Simulation summary

Within r2SCAN, a Si DB (N_3 back-bonds) with added O, Si3N4 on polar Al0.25Ga0.75N, near-interface (Si3N4/Al0.25Ga0.75N interface #2 (N-polar, (000-1)), 1.0 Å on the amorphous Si3N4 side) (remark: one site in one model; a metastable level in HSE06; a lower structure may be missing; the passivant also bonds to other atoms; its rebonding leaves an atom further out short of a bond; the same calculation in HSE06 missed its lab check) is found to have a (+1/0) charge transition level above the VBM of Al0.25Ga0.75N of 2.21 eV.
Within r2SCAN, a Ga vacancy near the SiO2 interface on both polar faces of Al0.25Ga0.75N (5.8 Å deep in Al0.25Ga0.75N, measured from interface 1 (metal-polar (0001) face of Al0.25Ga0.75N against SiO2), 4 N neighbours) (remark: one site in one model; a metastable level in HSE06; a broken-symmetry spin state; the same calculation in HSE06 missed its lab check) is found to have a (+1/0) charge transition level above the VBM of Al0.25Ga0.75N of 0.14 eV.
Within HSE06, a near-interface O interstitial at Al2O3 on Al0.25Ga0.75N(0001) (5.9 Å into the Al0.25Ga0.75N from interface 1, the Ga face, (0001), of Al0.25Ga0.75N against Al2O3, bonded to 1 Al + 3 Ga at charge +2, bonded to 1 Al + 2 Ga at charge -2) (remark: one site in one model; a metastable level; its depth differs with its charge; this method missed its lab check) is found to have a (-1/-2) charge transition level above the VBM of Al0.25Ga0.75N of 2.48 eV, an E_CBM(Al0.25Ga0.75N) − ε(-1/-2) of 1.23 eV, an E(-1/-2) − E_V, with E_V of amorphous Al2O3 of 2.68 eV and a separation between the amorphous Al2O3 conduction-band edge and the -1/-2 trap level, E_C − E_t of 2.75 eV.